Calculated properties

initially bare Pt(111), after adsorbing 1.2 O per nm², reaction H2O(g) → O(surface) + H2(g), 0.80 nm² cell / rev-vdW-DF2//r2SCAN+rVV10 (remark: r2SCAN+rVV10 missed its lab check; r2SCAN+rVV10's magnetism here may be an artefact) / mean reaction energy (from zero up to this coverage) 1.12 eV
the reaction CCHCHCHC* + O* → CCHCCHC* + OH* on Co(0001) / harmonic transition-state theory on r2SCAN+rVV10//rev-vdW-DF2 (remark: the same calculation in rev-vdW-DF2 missed its lab check on barriers; its magnetic state may differ from rev-vdW-DF2's) / log10 of the forward rate constant in s⁻¹ (200 °C, per site at unit coverages) -5.4 / log10 of the forward rate constant in s⁻¹ (300 °C, per site at unit coverages) -2.3 / log10 of the forward rate constant in s⁻¹ (400 °C, per site at unit coverages) 0.0 / log10 of the backward rate constant in s⁻¹ (300 °C, per site at unit coverages) 4.9
monoclinic (P21/c) HfO2 with Zr on 25% of the cation sites, stress-free, one quasi-random Hf24Zr8O64 cell / r2SCAN+rVV10 / effective coordination number of Zr 6.7 / mean bond length of Zr 2.139 Å / effective coordination number of Hf 6.7 / mean bond length of Hf 2.127 Å / effective coordination number of O 3.4 / mean bond length of O 2.131 Å
Si at a Σ = 7 (321)[-111] symmetric tilt boundary in BCC Mo, substituting on the most open Mo site, one solute atom per 0.93 nm² / DFT (r2SCAN) (remark: this method missed its lab check) / segregation energy from a substitutional site in bulk Mo (negative if bound) 0.04 eV